At the DFT (r2SCAN) level, NaSr$_{2}$Ni$_{2}$N$_{3}$ (space group I4/mmm) shows a V/N of 17 A^3/atom. At the DFT (PBE) level, spinel Co$_{2}$MnS$_{4}$ shows a V/N of 16 A^3/atom. According to hybrid DFT (HSE06), LiBaNbO$_{4}$ (space group I$\bar{4}$) has a V/N of 17 A^3/atom. According to r2SCAN+rVV10, Rb$_{2}$TcI$_{6}$ (space group P2$_{1}$/c) has a V/N of 40 A^3/atom.